crystal, case, method, remark, "log10 of the rate constant in cm³ molecule⁻¹ s⁻¹ (100 °C, high-pressure limit)", "log10 of the rate constant in cm³ molecule⁻¹ s⁻¹ (200 °C, high-pressure limit)", "log10 of the rate constant in cm³ molecule⁻¹ s⁻¹ (300 °C, high-pressure limit)", "log10 of the rate constant in cm³ molecule⁻¹ s⁻¹ (400 °C, high-pressure limit)"
the gas-phase abstraction ScCp2Cl + SiCl3 → ScCp2 + SiCl4, -, transition-state theory with Eckart tunneling on PW6B95-D3(BJ)//ωB97X-D3(BJ), "not checked against measurements; in ωB97M-V at 300 °C it's limited by the products' separation, so only an upper bound; overstated, as the saddle lies below the reactants", -15.5, -14.5, -13.8, -13.4
the gas-phase insertion WH2Cp2 + GeH2 → WH(GeH3)Cp2, -, transition-state theory with Eckart tunneling on PW6B95-D3(BJ)//ωB97X-D3(BJ), "the same calculation in ωB97M-V missed its lab check on rates; overstated, as the saddle lies below the reactants; may be far slower at low pressure", -9.6, -9.8, -10.4, -10.9
gas-phase reaction MoO2(acac)2 + cyclo[NHSiH2NHSiH2] → MoO2(NHSiH2NHSiH2OC(CH3)(CHC(O)(CH3)))(acac), second reactant: a molecular model of a silazane ring of two Si; surface modeled: silicon nitride; acac: acetylacetonate, transition-state theory with Eckart tunneling on ωB97M-V//ωB97X-D3(BJ) (ωB97X-V for some structures), "not checked against measurements; another of the model's groups binds in the highest saddle, which may lie too low; a structure keeps a stray imaginary mode; part of the path wasn't followed, so the barrier may be higher", -20.1, -19.4, -18.8, -18.5
metathesis reaction SnH(CH3)3 + SiH4 → SnH2(CH3)2 + SiH3CH3 in the gas phase, -, transition-state theory with Eckart tunneling on PW6B95-D3(BJ)//ωB97X-D3(BJ), not checked against measurements, -48.2, -40.8, -35.9, -32.5
metathesis reaction SiH2I2 + Al(CH3)2Cl → SiHClI2 + AlH(CH3)2 in the gas phase, -, transition-state theory with Eckart tunneling on r²SCAN-D4//ωB97X-D3(BJ), not checked against measurements, -25.3, -23.2, -21.8, -20.7
gas-phase reaction of Al(CH3CH(CH3)O)(CH3)2 with CH3CH2OH to form Al(CH3CH2O)(CH3)2 and CH3CH(CH3)OH, -, transition-state theory with Eckart tunneling on PBE0-D3(BJ)//ωB97X-D3(BJ), "the same calculation in ωB97M-V missed its lab check on rates; overstated, as the saddle lies below the reactants", -9.7, -9.6, -10.0, -10.7
metathesis reaction Si(CH2CH3)2(CH3)2 + Zn(C2H5)2 → Si(CH2CH3)3(CH3) + Zn(C2H5)(CH3) in the gas phase, -, transition-state theory with Eckart tunneling on PW6B95-D3(BJ)//ωB97X-D3(BJ), not checked against measurements, -46.0, -39.9, -35.8, -32.9
reaction of WH2(O)Cl2 with H2 to form WH3(O)Cl and HCl in the gas phase, -, transition-state theory with Eckart tunneling on CCSD(T)//ωB97X-D3(BJ) (ωB97X-V for some structures), "the same calculation in ωB97M-V missed its lab check on rates; its basis overbinds saddles with such heavy atoms, so the barrier is probably too low", -27.6, -24.3, -22.1, -20.6